DFT results

When the reaction [C4H9O3P]H* + HfCp2Me2 → [C4H9O3P]Hf(C5H5)2Me* + CH4 (HfCp2Me2 = bis(cyclopentadienyl)dimethylhafnium) at a full inhibitor layer of butylphosphonic acid (bound by BuPO3H2 + OH* → PC4H10O3* + H2O; 3.4 per nm²), less one molecule per cell, on non-crystalline SiO₂ with 4.1 surface OH groups per square nanometer (in-plane cell area 1.45 nm², pressure of the gas 10 Pa) is calculated with transition-state theory on HSE06-D3(BJ)//r²SCAN+rVV10 (remark: not checked against measurements; one patch of a glass that a learned potential made; the slab has a lower form; with estimated vibrations), the E_a(from adsorbed state, 250 °C) in the Arrhenius rate law is 0.73 eV, the log10 of the forward rate constant from the adsorbed state (s⁻¹) at 250 °C is 4.7, the log10 of the reverse rate constant in s⁻¹ at 250 °C is -16.2, the Arrhenius activation energy for product desorption into the gas phase at 250 °C is 0.18 eV, the lg(k_des/s⁻¹) for gaseous product desorption, T = 250 °C is 10.8 and the log10 of the reactive sticking coefficient at 250 °C is -5.5.
We ran transition-state theory on rev-vdW-DF2//r²SCAN+rVV10 on the reaction HfCp(OMe)3 → C8H13HfO3* + H* (by C-H scission; HfCp(OMe)3 = (cyclopentadienyl)trimethoxohafnium) at a full inhibitor layer of aniline (bound by aniline → C6H6N* + ½ H2; 2.0 per nm²) on bare W(110) (1.48 nm² cell, gas at 10 Pa) (remark: not checked against measurements; with estimated vibrations) and found that its E_a(from adsorbed state, 250 °C) in the Arrhenius rate law is 0.33 eV, its log10 of the forward rate constant from the adsorbed state (s⁻¹) at 250 °C is 3.9, its log10 of the reverse rate constant in s⁻¹ at 250 °C is 6.2 and its log10 of the reactive sticking coefficient at 250 °C is -6.7.
We ran transition-state theory on optB88-vdW//r²SCAN+rVV10 on the reaction Ru(tmm)(CO)3 → Ru(tmm)(CO)2* + CO (Ru(tmm)(CO)3 = tricarbonyl(trimethylenemethane)ruthenium) at a full inhibitor layer of benzotriazole (bound by benzotriazole + NH2* → C6H4N3* + NH3; 3.4 per nm²) on a-Si₃N₄ with 4.3 NH₂/nm² and 4.3 NH/nm² (in-plane cell area 1.16 nm², pressure of the gas 10 Pa) (remark: not checked against measurements; from a constrained structure, not a true saddle; its edge-sharing tetrahedra may be unusually reactive; one patch of a glass that a learned potential made; the slab has a lower form; with estimated vibrations) and found that its E_a(from adsorbed state, 250 °C) in the Arrhenius rate law is 3.57 eV, its log10 of the forward rate constant from the adsorbed state (s⁻¹) at 250 °C is -20.9 and its log10 of the reactive sticking coefficient at 250 °C is -32.0.